Calculated properties

initially bare Si(111), with adatoms and rest atoms (2×2), after adsorbing 15.6 Cl per nm², reaction Cl(g) → Cl(surface), 1.53 nm² cell by HSE06//r2SCAN+rVV10 (remark: r2SCAN+rVV10 missed its lab check on metals; a rebuilt layer, which a real surface needn't reach) → mean reaction energy between zero coverage and this coverage -3.15 eV